Simulation summary

According to DFT-HSE06, VAlO3(010) surface (space group P21/m) (slab thickness = 12.2 Å) (remark: not the ground state) has a CBM depth below vacuum of 2.71 eV.
According to DFT-r2SCAN, beryllium replacing manganese (Be_Mn) in Heusler MnFe2Si (1 out of 8) has a unit-cell parameter a of 5.554 Å, an average of the 8 shortest interatomic distances from the doping site of 2.354 Å and a relative change in volume per atom of 0.322 %.
According to HSE06@PBE, KCNSe(010) surface (space group Pbcm) (slab thickness = 13.4 Å) has an ionisation energy of 6.21 eV.
At the DFT-r2SCAN level, Ba2SrTaO6 (space group P21/c) shows a unit-cell parameter a of 6.164 Å, a cell parameter along the b axis of 6.140 Å and a unit cell dimension c of 10.57 Å.
According to rev-vdW-DF2, a neutral aluminum interstitial (Al_i) in In5AlAs6 (space group P-1) (vs. pure elements, 36 atoms/cell) (remark: doubtful: it includes the strain energy of another functional's geometry) has a defect formation enthalpy ΔH_f of 0.09 eV.
At the DFT-HSE06 level, Ti2WGe2(101) surface (space group P4/mbm) (slab thickness = 12.3 Å) shows a computed energy band gap of 0.00 eV.
At the BEEF-vdW level, a 2D form of Ge3Te4 (space group R-3m) (thickness 1 layer) (remark: doubtful) shows a near-Fermi-level density of states (DOS, window half-width ≈ 0.2 eV) of 0.685 states/eV per atom.
At the DFT-HSE06 level, cobalt replacing copper (Co_Cu) in copper(II) tantalate (space group Imm2) (1 out of 4) shows a computed highest occupied to lowest unoccupied eigenvalue gap of 2.654 eV, a total spin magnetic moment of the cell of 6 μ_B and a maximum local spin moment of 2.651 μ_B.
At the N12 level, a neutral nitrogen interstitial (N_i) in Ca9In4N (space group P-1) (vs. pure elements, 28 atoms/cell) (remark: doubtful: it includes the strain energy of another functional's geometry) shows a defect formation enthalpy ΔH_f of -1.07 eV.
At the r2SCAN+SOC level, TaW3N4 (space group C2) shows an average volume per atom of 10.3 Å³/atom.
At the DFT (LDA) level, cadmium replacing manganese (Cd_Mn) in CrMn2Si (space group Fm-3m) (1 out of 16) (remark: doubtful: it includes the strain energy of another functional's geometry) shows a substitutional energy of 3.71 eV.
At the DFT-r2SCAN level, Ir3Co4 (space group R-3m) shows an average volume per atom of 12.6 Å³/atom.
At the SevenNet-l3i5 (machine-learned potential) level, Hf3CoPt2Ge3 (space group Amm2) shows a G_H of 54.29 GPa, a Young's modulus (Voigt–Reuss–Hill average) of 147.4 GPa, an ω_max(Γ) of the simulation cell of 272.2 cm-1, an enthalpy of mixing ΔH_mix from the P-62m end members HfPtGe and HfCoGe of -25.07 meV atom⁻¹, an isotropic Poisson ratio (VRH) of 0.358 and a longitudinal wave speed c_L in a polycrystal of 4.264 km/s.
According to PBEsol+DMFT, a neutral manganese antisite on the chromium site (Mn_Cr) in CrMn2InN (space group Cmmm) (periodic cell with 30 atoms) has a largest lasting magnetic moment of any d shell in the paramagnetic regime of 2.051 μ_B and a largest instantaneous d-shell magnetic moment of 2.714 μ_B.
According to DFT-PBEsol, BaIrIn4 (space group Pmma) has a near-Fermi-level density of states (DOS, window half-width ≈ 0.4 eV) of 0.348 states/eV per atom.
According to MVS, scandium monogermanide(001) surface (space group Pnma) (slab thickness = 5.4 Å) has a near-Fermi-level density of states (DOS, window half-width ≈ 0.2 eV) of 0.824 states/eV per atom.